[RPBE ΔSCF on r2SCAN+rVV10 geometries] clean cubic TaN(100) in a distorted geometry, In atom (bonded to 3 C, and to N of the surface) of intact adsorbed InMe3, coverage 0.65 per nm² (remark: its lab check passed, but had no case like this; the thin slab distorts; the surface is metastable, as it has a lower form; the slab is probably too thin, so it may be 0.4 eV off; its calibration, in a metal, may not carry over; at best metastable, as a reacted form is lower): core-level In 3d5/2 binding energy (from the Fermi level, calibrated to one measured line) = 445.07 eV
[r2SCAN ΔSCF on r2SCAN+rVV10 geometries] bare bixbyite In2O3(111), surface In atom (bonded to 5 O, and to N of the adsorbate; 1.2 Å below the adsorbate-free surface's top heavy atom) beside intact adsorbed SiMe3(NMe2), coverage 0.56 per nm² (remark: its lab check passed, but had no case like this; its calibration, in a metal, may not carry over): core-level In 3d5/2 binding energy (from the vacuum level of the adsorbate-free surface, calibrated to one measured line) = 449.51 eV